{"formula": "monoclinic NaPb₂BiCl₈", "sg": "P2/m", "xc": "r²SCAN+rVV10", "calculated direct band gap with SOC [eV]": 2.55}
{"formula": "SbSI", "sg": "Pnma", "xc": "r²SCAN+rVV10", "calculated direct band gap with SOC [eV]": 1.66, "experimental value": "smallest direct gap 1.88 eV (paraelectric, along c, 298 K, E parallel to c, absorption edge)"}
{"formula": "BaPtCl4", "sg": "I-4m2", "xc": "r²SCAN+rVV10", "calculated direct band gap with SOC [eV]": 2.05}
{"formula": "vacancy-ordered double perovskite cesium hexabromostannate(IV)", "sg": "Fm-3m", "xc": "r²SCAN+rVV10", "calculated direct band gap with SOC [eV]": 1.57}
{"formula": "monoclinic BiInSeS₂", "sg": "P2₁/m", "xc": "r²SCAN+rVV10", "calculated direct band gap with SOC [eV]": 1.14}
{"formula": "trigonal WMoTe₂Se₂", "sg": "P-3m1", "xc": "r²SCAN+rVV10", "calculated direct band gap with SOC [eV]": 0.65}
{"formula": "cubic Ba₂PtZrO₆", "sg": "Fm-3m", "xc": "DFT-r2SCAN", "calculated direct band gap with SOC [eV]": 1.91}
{"formula": "hexagonal trirubidium antimonide", "sg": "P6₃/mmc", "xc": "r²SCAN+rVV10", "calculated direct band gap with SOC [eV]": 0.45, "experimental value": "Rb3Sb (β, Fm-3m): band gap 1.0 eV"}
{"formula": "monoclinic K₃ScTe₃", "sg": "C2/m", "xc": "r²SCAN+rVV10", "calculated direct band gap with SOC [eV]": 1.94}
{"formula": "monoclinic Rb₃PaSn₂S₆", "sg": "C2/m", "xc": "r²SCAN+rVV10", "calculated direct band gap with SOC [eV]": 1.21}
{"formula": "Tl2(PF6)Cl", "sg": "R-3m", "xc": "DFT-r2SCAN", "calculated direct band gap with SOC [eV]": 3.84}
{"formula": "triclinic C₁₄H₅AsO₅S₂W", "sg": "P-1", "xc": "r²SCAN+rVV10", "calculated direct band gap with SOC [eV]": 1.74}
{"formula": "orthorhombic Rb₂PtBr₃Cl", "sg": "Amm2", "xc": "r²SCAN+rVV10", "calculated direct band gap with SOC [eV]": 1.60}
{"formula": "triclinic SrAg₂SnSeS₃", "sg": "P1", "xc": "r²SCAN+rVV10", "calculated direct band gap with SOC [eV]": 0.98}
{"formula": "monoclinic TlSbBr₆", "sg": "C2/c", "xc": "r²SCAN+rVV10", "calculated direct band gap with SOC [eV]": 1.15}
{"formula": "orthorhombic Tl₅AgBr₂Cl₄", "sg": "Amm2", "xc": "r²SCAN+rVV10", "calculated direct band gap with SOC [eV]": 2.02}
{"formula": "Ra2PbCeO6", "sg": "R-3", "xc": "DFT-r2SCAN", "calculated direct band gap with SOC [eV]": 2.33}
{"formula": "RbNa6BiO6", "sg": "R-3m", "xc": "DFT-r2SCAN", "calculated direct band gap with SOC [eV]": 1.72}
{"formula": "tetragonal K₅Te₃", "sg": "I4/m", "xc": "r²SCAN+rVV10", "calculated direct band gap with SOC [eV]": 0.44}
{"formula": "triclinic Hf₂ON₂", "sg": "P1", "xc": "DFT-r2SCAN", "calculated direct band gap with SOC [eV]": 2.38}
{"formula": "cubic perovskite sodium metatantalate", "xc": "DFT-r2SCAN", "calculated direct band gap with SOC [eV]": 3.33, "experimental value": "NaTaO3 (orthorhombic, Pnma): band gap 4.1 eV (direct)"}
{"formula": "Cs2HgZrSe4", "sg": "Fddd", "xc": "r²SCAN+rVV10", "calculated direct band gap with SOC [eV]": 2.48}
{"formula": "monoclinic KNa₄SnSb₃", "sg": "P2₁/c", "xc": "r²SCAN+rVV10", "calculated direct band gap with SOC [eV]": 0.77}
{"formula": "monoclinic Rb₆Au₃ICl₂", "sg": "C2/m", "xc": "r²SCAN+rVV10", "calculated direct band gap with SOC [eV]": 3.15}
{"formula": "tetragonal CuScTe₂", "sg": "P-42₁m", "xc": "r²SCAN+rVV10", "calculated direct band gap with SOC [eV]": 0.36}
{"formula": "Cs3BiF", "sg": "P21/c", "xc": "r²SCAN+rVV10", "calculated direct band gap with SOC [eV]": 0.50}
{"formula": "monoclinic K₅NpO₆", "sg": "C2/m", "xc": "DFT-r2SCAN", "calculated direct band gap with SOC [eV]": 1.29}
{"formula": "trigonal Cs₃Hg₂CdF₉", "sg": "P-3m1", "xc": "DFT-r2SCAN", "calculated direct band gap with SOC [eV]": 2.22}
{"formula": "LaCuSnSe2S", "sg": "Cmcm", "xc": "DFT-r2SCAN", "calculated direct band gap with SOC [eV]": 1.52}
{"formula": "rhombohedral Na₂LiSbCl₆", "sg": "R3", "xc": "r²SCAN+rVV10", "calculated direct band gap with SOC [eV]": 3.63}
{"formula": "rhombohedral TiTa(PO₄)₃", "sg": "R3c", "xc": "DFT-r2SCAN", "calculated direct band gap with SOC [eV]": 3.46}
{"formula": "trigonal Nb₃SI₃Cl₄", "sg": "P3m1", "xc": "r²SCAN+rVV10", "calculated direct band gap with SOC [eV]": 0.92}